Computed values

r²SCAN run on tetragonal ScIrIn5 (P4/mmm, no. 123) finished: avg. Bader charge (Sc) = 1.40 e, avg. Bader charge (Ir) = -1.36 e, avg. Bader charge (In) = -0.01 e
r²SCAN run on tetragonal MgZrRuRh (P4mm, no. 99) finished: unscreened Drude plasma frequency ħω_p = 4.99 eV, smallest principal Drude plasma energy ħω_p = 4.87 eV, lowest plasmon energy = 12.78 eV, percentage of solar radiation absorbed by an opaque slab = 43 %, daylight transmittance of a 10 nm film = 28 %, width of the photon-energy range with hyperbolic dispersion = 0.00 eV
r2SCAN shifted to the HSE06 gap run on rhombohedral RbSeF6 (R-3m, no. 166) finished: n_o(589 nm) = 1.29, refractive index n in the crystallographic c direction at λ = 589 nm = 1.12
r²SCAN run on trigonal LiYCu2As2 (P-3m1, no. 164) finished: worst-axis ρ_0λ = 120 ×10⁻¹⁶ Ω m²
r2SCAN+U run on monoclinic GdMnTeO6 (C2/c, no. 15) finished: effective density of states in the valence band at 300 K = 6.6e+19 per cm³, spacing between the uppermost valence band and the next one of like spin = 0.05 eV, separation of the valence-band edges of the two spin channels = 1.62 eV
r²SCAN run on orthorhombic Y4CSe3 (Cmmm, no. 65) finished: formation energy = -1.7 eV per atom
r2SCAN+rVV10 shifted to the HSE06 gap run on orthorhombic RbBaTaS4 (Pnma, no. 62) finished: refractive index n_a at 589 nm = 2.30, refractive index along the b axis at 589 nm = 2.34, refractive index n in the crystallographic c direction at λ = 589 nm = 2.33
r²SCAN run on tetragonal ThPSe (P4/nmm, no. 129) finished: interband ε_2 at 3 eV = 6.9, interband ε_2 at 5 eV = 11
r²SCAN run on tetragonal YAgGa6 (P4/mmm, no. 123) finished: avg. Bader charge (Y) = 1.68 e, avg. Bader charge (Ag) = -0.56 e, avg. Bader charge (Ga) = -0.19 e
r²SCAN run on rhombohedral Ac6WO12 (R-3, no. 148) finished: volume = 18 Å³/atom
r²SCAN run on K2OsF6 (P-3m1) finished: in-plane (ab) electron effective mass = 21 mₑ
r²SCAN run on Rh3In2Ga (Cmmm) finished: R at λ = 450 nm = 47 %, R at λ = 550 nm = 47 %, R at λ = 633 nm = 50 %, R at λ = 650 nm = 50 %
r²SCAN run on rhombohedral NiRh3B3 (R-3, no. 148) finished: formation energy = -0.3 eV per atom
r²SCAN run on monoclinic lithium yttrium polyphosphate (C2/c, no. 15) finished: B/G = 1.60, longitudinal speed of sound = 5.97 km/s, v_t = 3.48 km/s, mean sound velocity v_m = 3.86 km/s, Debye temperature θ_D = 498 K, minimum lattice thermal conductivity κ_min = 1.4 W m-1 K-1
r²SCAN run on CaAu(SeO3)2 (C2/c) finished: calculated minimum vertical gap between the valence and conduction bands = 1.10 eV, calculated energy gap including spin-orbit interaction = 1.03 eV
r²SCAN run on AgAl6 (R-3m) finished: volume-normalised absorption cross-section of a small spherical particle in water over 400–700 nm = 3.8 μm²/μm³, volume-normalised absorption cross-section of a small spherical particle in water over 700–1350 nm = 1.0 μm²/μm³
r²SCAN run on rhombohedral Sc3Hg4Cd (R-3m, no. 166) finished: avg. Bader charge (Sc) = 1.56 e, avg. Bader charge (Hg) = -1.19 e, avg. Bader charge (Cd) = 0.11 e
r2SCAN+U shifted to the HSE06 gap run on orthorhombic WO(PO4) (Pna21, no. 33) finished: calculated excess of the optical onset over the energy gap = 1.08 eV, threshold energy for direct absorption of 10 per micrometer = 2.01 eV, direct absorption coefficient at 589 nm = 32 per μm, maximum theoretical PV efficiency for a 0.5-micrometer-thick absorber (direct absorption only) = 10.9 %
HSE06 run on triclinic Mn3ReO6 (P1, no. 1) finished: calculated minimum vertical gap between the valence and conduction bands = 1.09 eV
r2SCAN+rVV10 shifted to the HSE06 gap run on Ag2Te3S (Cc) finished: refractive index (589 nm, nearly ⊥ bc plane) = 3.41, refractive index at 589 nm at 7° to the c axis = 3.70, refractive index along the b axis at 589 nm = 4.35
r²SCAN run on hexagonal Sc3Mg2Ni3 (P63/mcm, no. 193) finished: avg. Bader charge (Sc) = 1.39 e, avg. Bader charge (Mg) = 1.49 e, avg. Bader charge (Ni) = -2.38 e
r²SCAN run on tetragonal ordered Mg2In2.5Al0.5 (P4/m, no. 83) finished: CIELAB lightness L* = 95, colour parameter a* = -1, CIELAB b* = 0.00, C*_ab = 1
r2SCAN+rVV10 run on La5PSe4 (I4/mmm) finished: CIELAB lightness L* = 48, colour parameter a* = -3, CIELAB b* = -4, C*_ab = 5
r²SCAN run on trigonal CsK2Ho(PO4)2 (P-3m1, no. 164) finished: Cs 5p orbital occupancy per atom = 5.9, mean energy of the filled cesium 5p states measured from the valence band edge = -6.29 eV, K 3p orbital occupancy per atom = 6.0, mean energy of the filled potassium 3p states measured from the valence band edge = -11.82 eV, Ho 5d orbital occupancy per atom = 1.3, mean energy of the filled holmium 5d states measured from the valence band edge = -3.74 eV